According to PBEsol, trigonal Ni₂Pt in P3̄m1 has a theoretical density of 14.09 g/cc, a mean NN distance of 2.486 Å, a lattice constant a of 2.625 Å, a length of lattice vector c of 6.172 Å and an average distance from the Ni site to its 12 nearest neighbors of 2.573 Å. At the r2SCAN level, rhombohedral PdHgF₆ in R3̄ shows a theoretical density of 6.328 g/cc, a mean NN distance of 1.970 Å, a lattice constant a of 5.100 Å, a length of lattice vector c of 14.71 Å and an average distance from the Pd site to its 6 nearest neighbors of 1.922 Å. Experiment gives PdHgF6 (R-3) a = 5, c = 14.2 Å (powder).